Calculated properties

Crystal & Theory & Remark & Result \\
\hline
glassy Si$_{18.7}$Ba$_{12.4}$Ti$_{6.4}$O$_{62.5}$ & r2SCAN with HSE06's shift & a learned potential made the glass & calculated Tauc gap 4.436 eV; refractive index at 633 nm 1.737 \\
glassy Ta$_{16.8}$Ti$_{9.8}$Si$_4$O$_{69.5}$ & r2SCAN with HSE06's shift & a learned potential made the glass & calculated Tauc gap 4.463 eV; refractive index at 633 nm 2.071 \\
glassy Si$_{29.2}$Sr$_{10.3}$B$_{3.4}$O$_{23.4}$N$_{33.7}$ & r2SCAN with HSE06's shift & a learned potential made the glass & calculated Tauc gap 4.589 eV; refractive index at 633 nm 1.813 \\
glassy In$_{16.7}$Hf$_{8.3}$Sn$_{5.6}$W$_{4.2}$O$_{65.3}$ & r2SCAN with HSE06's shift & a learned potential made the glass & calculated Tauc gap 3.496 eV; refractive index at 633 nm 2.080 \\
amorphous Al66Ge25Ti9 oxide & r2SCAN with HSE06's shift & a learned potential made the glass & calculated Tauc gap 4.837 eV; refractive index at 633 nm 1.764 \\
glassy SiSe (atomic ratio Si:Se = 46:54) & r2SCAN with HSE06's shift & a learned potential made the glass; this method failed a lab check: Tauc gap, between like materials & calculated Tauc gap 2.107 eV \\
glassy Si$_{31.4}$Al$_{2.4}$O$_{66.3}$ & r2SCAN with HSE06's shift & a learned potential made the glass & calculated Tauc gap 7.493 eV; refractive index at 633 nm 1.484 \\
amorphous Ti63Hf37 oxide & r2SCAN with HSE06's shift & a learned potential made the glass & calculated Tauc gap 4.128 eV; refractive index at 633 nm 2.292 \\